Q: What does optB88-vdW give for Pb₃S₄Zn (space group P4/mmm, #123) (remark: doubtful: it includes the strain energy of another functional's geometry)?
A: The formation energy is -0.63 eV/atom.

Q: What does PBEsol give for In₅Y₃ (space group Cmmm, #65)?
A: The elastic Debye temperature is 251.1 K.

Task: estimate the HSE06+D3 result for alpha-CO (-1.2% uniaxial strain along [001]) (remark: doubtful: the cell may not be fully relaxed).
Answer: volume 22.6 Å³/atom

As measured, unstrained Ga2S3 (Cc) has a band gap of 2.8 eV.
Task: estimate the mBJ result for Ga₂S₃ (space group I4₁md, #109) (-1% uniaxial strain along [001]).
Answer: computed band gap 3.90 eV